DFT results

GGA-PBEsol gives Ag1 In2 P1 S2 in I-4m2, No. 119 a K0 of 64 GPa.
DFT-LDA gives Au2InGaTe4 in P1 (remark: doubtful: it includes the strain energy of another functional's geometry) an excess enthalpy over a mechanical mixture of P1 AuGaTe2 and P1 AuInTe2 of -21.99 meV per atom.
PET-OMAD-S (machine-learned potential) predicts that GaAlN2 in R-3m (at 4.5 GPa) has a lattice thermal conductivity (κxx + κyy + κzz)/3 at 300 K of 20.17 W m⁻¹ K⁻¹, a lattice contribution to the thermal conductivity normal to the c axis at 300 K of 20.88 W m⁻¹ K⁻¹, a c-axis lattice thermal conductivity at 300 K of 18.74 W m⁻¹ K⁻¹ and a Tr(κL)/3 at 300 K with zero isotopic mass variance of 20.31 W m⁻¹ K⁻¹.
r²SCAN+D3(BJ) gives B1 MgSe (+2.4% [001] uniaxial strain) a static dielectric constant of 18.